At the HSE06 level, the CoPtCu(1 1 0) surface (P4mm) (7.6 Å slab) shows a net spin moment of 0.74 μB per atom. According to r2SCAN, the Fe5Co(11-20) surface (P-3m1) (4.0 Å slab) has a net spin moment of 2.68 μB per atom. According to LDA, a 2D sheet of rhombohedral CrCl3 (R-3) (2-layer slab) has a net spin moment of 0.75 μB per atom. According to PBEsol+SOC, the (100) surface of GdCoSi3 (I4mm) (4.0 Å film) has a net spin moment of 1.41 μB per atom. According to r2SCAN, the Fe4PdNi5(1 1 0) surface (Pmmm) (6.1 Å slab) has a net spin moment of 1.56 μB per atom. According to HSE06, a (110)-cut slab of Fe4IrAl5 (approximately 8 Å thick, with Ga on the outermost Al sites) has a net spin moment of 0.97 μB per atom. At the vdW-DF-C09 level, a (101)-cut slab of Mn3N2 (approximately 11 Å thick, with Co on the outermost Mn sites) shows a net spin moment of 0.93 μB per atom. At the LDA level, Co3In2O8 (C2/m) shows a net spin moment of 0.07 μB per atom. According to r2SCAN+rVV10, a 2D sheet of LiCrBr4 (P2/m) (layer number N = 1) has a net spin moment of 0.50 μB per atom. According to r2SCAN, the (11-20) surface of Hf2CoCuGe2 (P3m1) (6.1 Å film) has a net spin moment of 0.12 μB per atom. According to PBEsol, the (100) surface of YFe2Ge2 (I4/mmm) (5.9 Å film) has a net spin moment of 0.71 μB per atom. At the HSE06 level, TaCrP (P-62m) shows a net spin moment of 0.00 μB per atom. At the PBEsol level, the (100) surface of NaNiO2 (Pmmn) (7.0 Å film) shows a net spin moment of 0.31 μB per atom. According to N12-SX, the MgVO3(1 1 0) surface (Cmcm) (4.7 Å slab) has a net spin moment of 0.20 μB per atom. According to LDA, a (001)-cut slab of NiAu2 (around 13 Å in thickness) has a net spin moment of 0.08 μB per atom. At the HISS level, the (10-10) surface of La2Fe3 (P-3m1) (10.5 Å film) shows a net spin moment of 1.28 μB per atom.